{"formula": "Y2CI", "sg": "P-3m1, trigonal", "xc": "r2SCAN+rVV10", "net magnetic moment μ [Bohr magnetons per atom]": 0.04}
{"formula": "BaNi2Ge", "sg": "Pmmn", "xc": "r²SCAN", "net magnetic moment μ [Bohr magnetons per atom]": 0.00}
{"formula": "W2FeCoSi2", "sg": "Ama2, orthorhombic", "xc": "r²SCAN", "net magnetic moment μ [Bohr magnetons per atom]": 0.00}
{"formula": "CsCuTe4", "sg": "Pnnm, orthorhombic", "xc": "r2SCAN+rVV10", "net magnetic moment μ [Bohr magnetons per atom]": 0.00}
{"formula": "MgV2O5", "sg": "Cmcm, orthorhombic", "xc": "r2SCAN+U+rVV10", "net magnetic moment μ [Bohr magnetons per atom]": 0.00}
{"formula": "Na7Bi3", "sg": "I4/m", "xc": "GGA-PBE", "net magnetic moment μ [Bohr magnetons per atom]": 0.00}
{"formula": "Ni2AlO4", "sg": "Fd-3m, cubic", "xc": "r²SCAN", "remark": "the magnetic order is undecided", "net magnetic moment μ [Bohr magnetons per atom]": 0.43}
{"formula": "KTl5S3", "sg": "R3, rhombohedral", "xc": "r2SCAN+rVV10", "net magnetic moment μ [Bohr magnetons per atom]": 0.00}
{"formula": "Lu3Zn2Ga3WO14", "sg": "P321, trigonal", "xc": "r²SCAN", "net magnetic moment μ [Bohr magnetons per atom]": 0.00}
{"formula": "Lu2SnBr8", "sg": "P2, monoclinic", "xc": "optB86b-vdW", "net magnetic moment μ [Bohr magnetons per atom]": 0.00}
{"formula": "Ba2AuN", "sg": "P63/mmc, hexagonal", "xc": "r²SCAN", "net magnetic moment μ [Bohr magnetons per atom]": 0.00}
{"formula": "pyrite-type CdSe2", "sg": "Pa-3, cubic", "xc": "r²SCAN", "net magnetic moment μ [Bohr magnetons per atom]": 0.00}
{"formula": "HfTeSe", "sg": "P3m1, trigonal", "xc": "r2SCAN+D3", "net magnetic moment μ [Bohr magnetons per atom]": 0.00}
{"formula": "Nd(OH)2Cl", "sg": "P21/m, monoclinic", "xc": "r²SCAN", "remark": "4f moments left out", "net magnetic moment μ [Bohr magnetons per atom]": 0.00}
{"formula": "Be11B2C5", "sg": "P3m1, trigonal", "xc": "r2SCAN+rVV10", "net magnetic moment μ [Bohr magnetons per atom]": 0.00}
{"formula": "IrAu4Zn5", "sg": "P4mm, tetragonal", "xc": "r²SCAN", "net magnetic moment μ [Bohr magnetons per atom]": 0.00}
{"formula": "LiSiON", "sg": "P3m1", "xc": "r²SCAN", "net magnetic moment μ [Bohr magnetons per atom]": 0.00}
{"formula": "HgO", "sg": "P42/ncm", "xc": "r2SCAN+rVV10", "net magnetic moment μ [Bohr magnetons per atom]": 0.00}
{"formula": "LiMn2FeO4", "sg": "Pmn21, orthorhombic", "xc": "r²SCAN", "net magnetic moment μ [Bohr magnetons per atom]": 0.62}
{"formula": "RbNaLi3Br5", "sg": "P21", "xc": "GGA-PBE", "net magnetic moment μ [Bohr magnetons per atom]": 0.00}
{"formula": "PSF3", "sg": "R3m, rhombohedral", "xc": "r2SCAN+D4", "net magnetic moment μ [Bohr magnetons per atom]": 0.00}
{"formula": "LaNi2Sn2", "sg": "I4/mmm, tetragonal", "xc": "r²SCAN", "net magnetic moment μ [Bohr magnetons per atom]": 0.00}
{"formula": "LiMnO", "sg": "I4/mmm, tetragonal", "xc": "GGA-PBE", "net magnetic moment μ [Bohr magnetons per atom]": 0.00}
{"formula": "FeIClF", "sg": "P42mc, tetragonal", "xc": "r2SCAN+rVV10", "net magnetic moment μ [Bohr magnetons per atom]": 0.00}
{"formula": "Al3PSe3", "sg": "Cc, monoclinic", "xc": "r²SCAN", "net magnetic moment μ [Bohr magnetons per atom]": 0.00}
{"formula": "K4Cu3Cl8", "sg": "I4/mmm", "xc": "r2SCAN+rVV10", "net magnetic moment μ [Bohr magnetons per atom]": 0.00}
{"formula": "La2Cd3O2Br8", "sg": "P-3m1, trigonal", "xc": "r2SCAN+D4", "net magnetic moment μ [Bohr magnetons per atom]": 0.00}
{"formula": "Na5LiO2Te", "sg": "P4/mmm, tetragonal", "xc": "GGA-PBE", "net magnetic moment μ [Bohr magnetons per atom]": 0.00}
{"formula": "WMn", "sg": "Pm-3m, cubic", "xc": "GGA-PBE", "net magnetic moment μ [Bohr magnetons per atom]": 0.00}
{"formula": "CaMo2B6", "sg": "R-3m, rhombohedral", "xc": "GGA-PBE", "net magnetic moment μ [Bohr magnetons per atom]": 0.00}
{"formula": "Ba2NiCl6", "sg": "Fm-3m", "xc": "GGA-PBE", "net magnetic moment μ [Bohr magnetons per atom]": 0.00}
{"formula": "Cs2AuAs", "sg": "Cmcm, orthorhombic", "xc": "GGA-PBE", "net magnetic moment μ [Bohr magnetons per atom]": 0.00}